AlN(0001) covered with ¾ F per top-layer Al, recoil ejection of F from the surface, kick along the outward normal to the F atom, which has 2 F-Al bonds to the surface and lies 0.49 Å below the highest atom, 1.00 nm² cell at 0 K / r²SCAN+rVV10 on r²SCAN geometries (remark: not checked against measurements) / unrelaxed removal energy of neutral F (all atoms fixed) 7.20 eV
reaction Al(CH3)3* → Al(CH3)2* + CH3* on Al/Ni-terminated NiAl(110) precovered with 1.2 dmap per nm², 1.64 nm² cell, dmap: 1-dimethylamino-2-propoxide / harmonic transition-state theory on r²SCAN+rVV10//rev-vdW-DF2 (remark: the same calculation in rev-vdW-DF2 missed its lab check on clean surfaces' barriers; the layer rearranges into a lower form than its reference; counts from the reactant's rearranged layer; the top may be too high, as its layer is in a higher form than the reactant's; the search may have missed a lower arrangement of the layer; may be too fast, as any rise to the separated fragments isn't counted) / base-10 logarithm of the forward reaction rate constant in s⁻¹ at 200 °C 10.8 / base-10 logarithm of the forward reaction rate constant in s⁻¹ at 300 °C 11.2 / base-10 logarithm of the forward reaction rate constant in s⁻¹ at 400 °C 11.5
interstitial Re in amorphous W4N, relaxed from the largest voids, mean over sites / RPBE on r²SCAN geometries (remark: not checked against measurements; a learned potential made the glass) / E_sol (ref. bulk Re) 1.22 eV
amorphous Ga-Zn oxide (Ga:Zn = 5:1), Ga atom (bonded to 4 O; to 5 O without the defect; 3.94 Å from the defect) at an O vacancy with one H 2.1 Å away (charge -1; as H on metal; the missing O was bonded to 3 Ga; the metals nearest to the vacant site are Ga at 1.5 Å, Ga at 1.7 Å, Ga at 2.5 Å, Ga at 3.5 Å and Zn at 3.5 Å) / r²SCAN (remark: such values missed their lab check; a learned potential made the glass; metals trap two of the electrons) / NQCC C_Q for Ga-71 13.5 MHz / quadrupolar asymmetry parameter η_Q 0.66
InGaZnO4 (P2/m), W on In's site next to a vacancy of Zn, with its cations ordered, on the In site with 6 O neighbours at a mean 2.19 Å, net spin 0 μB at charge +1 and 1 μB at charge 0 / HISS (remark: such values missed their lab check) / relaxation energy in charge state +1, from the equilibrium geometry of charge state 0 1.01 eV / S_HR in charge state +1, from the geometry of charge state 0 27 / effective phonon energy ħΩ in charge state +1, along the +1/0 configuration coordinate 32 meV / relaxation energy in charge state 0, from the equilibrium geometry of charge state +1 1.04 eV / S_HR in charge state 0, from the geometry of charge state +1 29 / effective phonon energy ħΩ in charge state 0, along the +1/0 configuration coordinate 31 meV
cubic Dy2O3, Ru in an interstitial position / r²SCAN / nearest-neighbour Ru–O distance, charge state +5 1.98 angstrom / nearest-neighbour Ru–O distance, charge state +4 1.98 angstrom / nearest-neighbour Ru–O distance, charge state +3 2.11 angstrom / nearest-neighbour Ru–O distance, charge state +2 2.17 angstrom / nearest-neighbour Ru–O distance, charge state +1 2.20 angstrom / nearest-neighbour Ru–O distance, charge state 0 2.39 angstrom
isolated F adatom on the bare RuAl(110) surface / transition-state theory on rev-vdW-DF2 (remark: the same calculation in r2SCAN+rVV10 missed its lab check on barriers; only a scale, as the barrier is under 3 kT) / hop frequency per pathway in the easiest direction at 25 °C 2.7e+11 s⁻¹ / hop frequency per pathway in the easiest direction at 100 °C 4.2e+11 s⁻¹ / hop frequency per pathway in the easiest direction at 250 °C 7.1e+11 s⁻¹ / hop frequency per pathway in the easiest direction at 400 °C 9.5e+11 s⁻¹
θ-Al2O3, migration of the Fe interstitial, path: the lowest for long-range travel along one line, charge +1 / HSE06 (remark: the supercell may bias an open shell's anisotropy; not checked against measurements) / lowest principal value of the elastic dipole difference, saddle point minus orientation-averaged ground state (positive = expansive) -4.9 eV / middle principal value of the elastic dipole difference between the transition state and the orientational average of the ground state, positive for expansion 0.6 eV / ΔP_max, largest principal elastic dipole of the transition state after subtracting the orientation-averaged ground-state dipole (positive for dilatation of the crystal) 4.5 eV
amorphous indium gallium oxide with an atomic In:Ga ratio of 2:1, O atom (bonded to 3 In and 1 Ga; 3.73 Å from the defect) at interstitial H (charge +1; as a hydroxyl; nearest metals In at 2.5 Å, In at 2.7 Å, Ga at 2.7 Å, In at 2.7 Å and In at 2.9 Å) / LAK on r²SCAN geometries (remark: such values missed their lab check; a learned potential made the glass) / electric quadrupole coupling constant C_Q of the O-17 nucleus 2.48 MHz
gas-phase reaction Ta(CH3)3Cl2 + CH3CH2OH → Ta(CH3CH2O)(CH3)2Cl2 + CH4 / ωB97M-V//ωB97X-D3(BJ) / Eckart tunneling correction factor for the highest transition state at 100 °C 2.8 / Eckart tunneling correction factor for the highest transition state at 200 °C 1.9 / Eckart tunneling correction factor for the highest transition state at 300 °C 1.5 / Eckart tunneling correction factor for the highest transition state at 400 °C 1.4
monoclinic HfO2, Y dopant on a Hf site paired with a S dopant on an O site, charge 0, spin 1/2, on the O site with 3 Hf at a mean 2.08 Å, about C1 symmetry, nucleus: S with 2 O at 2.35 to 2.56 Å, 3 Hf at 2.44 to 2.76 Å and 1 Y at 2.90 Å, part of the defect and with the most spin / DD-PBE0 on HSE06 geometries (remark: this charge is never the stable one) / ³³S NQCC -31.2 MHz / spin density integrated over the atom's Voronoi cell 0.556 electrons
amorphous In-Ga-Zn oxide (In:Ga:Zn = 2:1:2), In atom (bonded to 6 O at 2.13 to 2.28 Å), defect-free, quenched sample 6 / r²SCAN with semicore states (remark: such values missed their lab check, which had only other elements; a learned potential made the glass) / ¹¹⁵In nuclear quadrupole coupling constant (C_Q) -113 MHz